Calculated properties

r2SCAN run on Rb2ZrAs2 (Ibam, #72) finished: magnetization M = 0.0 μB per atom
r2SCAN+rVV10 run on Na3ZnF6 (P21/c, #14) finished: E_f = -2.6 eV atom⁻¹
r2SCAN run on HfAl2Ge (I4/mmm), (112) surface finished: electron work function = 4.3 eV
HSE06 run on AgCu2PS4 (Pmn21, #31) finished: valence band complexity factor N_v*K* from HSE06 = 1.0, smallest principal hole effective mass (HSE06) = 0.57 m_0, maximum effective mass of holes over all directions with the HSE06 hybrid functional = 1.30 m_0, smallest HSE06-calculated vertical energy distance from the hole band to the next band near the VB edge = 0.04 eV, assured p-type complexity factor at the HSE06 level = 1.0, assured hole density-of-states effective mass (HSE06) = 0.74 m_0
r2SCAN run on KYTe2 (R-3m), (10-14) surface finished: VBM depth below vacuum = 4.8 eV
r2SCAN run on Er6Cu16Al7(331) (Fm-3m, #225) finished: γ_surf = 1.7 J/m^2
HSEsol run on Cd8Si8Sb15P (C2, #5) finished: V/N = 29 Å3/atom
r2SCAN run on Nb3AsTe3 (P63/m, #176) finished: Wulff shape elongation = 1, equilibrium crystal shape (ECS) flatness = 1.01, Wulff area fraction of the main facet family = 78 %, weighted surface energy of the Wulff shape = 0.669 J/m^2, formation energy ΔE_f for a 5 nm crystallite = -0.504 eV atom⁻¹, particle sphericity from the Wulff construction = 0.93
r2SCAN run on CaAu2 (Imma, #74) finished: magnetization M = 0.0 μB per atom
HSE06 run on MgZrO3 (R-3) finished: theoretical smallest direct gap = 6.23 eV, theoretical fundamental gap including spin–orbit effects = 6.21 eV
r2SCAN, against HSE06's band edges run on Ag2Al2Se3S (C2, #5), substitutional As on the S site finished: donor transition level below the conduction band minimum = 2.10 eV, acceptor CTL w.r.t. VBM = 1.34 eV, energy separation between the deepest defect level and the nearest band edge = 1.16 eV
PBEsol run on TaV3C(103) (Pnma, #62) finished: electron work function = 4.3 eV
r2SCAN run on Ni5Pt6 (P1) finished: E_f = -0.1 eV atom⁻¹
HSE06, as a correction to r2SCAN+rVV10 run on Ag2TeS3(11-1) (Cc, #9) (remark: about 0.4 eV more on a face of like energy) finished: HSE06 ionization potential of the most stable surface = 5.91 eV, electron affinity χ calculated with HSE06 = 3.94 eV
r2SCAN run on Pt5B2 (C2/c, #15) finished: E_f = -0.2 eV atom⁻¹
r2SCAN run on tetragonal TbPO4 (remark: 4f moments left out) finished: magnetization M = 0.0 μB per atom
r2SCANh run on CdAsP (Pna21, #33) finished: V/N = 25 Å3/atom
the RPA on formation and cohesion (on r2SCAN's orbitals) run on Ti2AlN (P63/mmc, #194) (remark: from hcp Ti) finished: RPA energy of formation ΔE_f = -1.18 eV atom⁻¹
r2SCAN run on PdAu7 (Fm-3m, #225) finished: elastic shear modulus = 25 GPa, modulus of elasticity in tension = 72 GPa
the study of doping limits (r2SCAN, against HSE06's band edges) run on La3Cu3Sb4 (I-43d, #220) finished: n-type doping limit below the conduction band minimum = 0.06 eV, p-type pinning energy relative to the VBM = -0.56 eV
r2SCAN run on Zr4N(010) (Cmce, #64) finished: energy of hydrogen adsorption with the regularized-restored SCAN (r²SCAN) functional = -1.12 eV
r2SCAN run on La3Mg2Ag3In(001) (Amm2, #38) finished: γ_surf = 0.9 J/m^2
r2SCAN run on Tb2Ir2Si (C2/c) (remark: 4f moments left out) finished: magnetization M = 0.0 μB per atom
HSE06 run on BiCd24Be7Se32 (P-43m, #215) finished: theoretical band-gap energy = 0.0 eV
r2SCAN run on Be8Al8VSi7N24 (P1, #1) (remark: the magnetic order is undecided) finished: magnetization M = 0.0 μB per atom
r2SCAN+rVV10 run on MgPd3P16F48 (F-43m, #216) finished: V/N = 16 Å3/atom
r2SCAN run on NbCd8Zn7Si16P32 (I-4, #82) finished: magnetization M = 0.0 μB per atom
r2SCAN run on Y15NiGe16O56 (Cm, #8) finished: D_calc = 5.92 g/cc, energy relative to competing phases = 14 meV per atom, atomization energy per atom = 6.02 eV atom⁻¹
r2SCAN+U run on Mn24ClF47 (P1, #1) finished: D_calc = 3.96 g/cc, energy relative to competing phases = 6 meV per atom
r2SCAN run on beta-Li3PO4 (Pmn21), (010) surface finished: electron affinity (semilocal DFT) = -0.28 eV, E_vac − E_VBM (semilocal DFT) = 6.53 eV
HSE06 with spin-orbit coupling where it matters, at 300 K run on AgCuMgSiTe4 (I-4), carriers: holes finished: HSE06 hole DOS mass = 0.53 m_0
r2SCAN run on Hf2O(100) (Pnnm, #58) finished: γ_surf = 1.9 J/m^2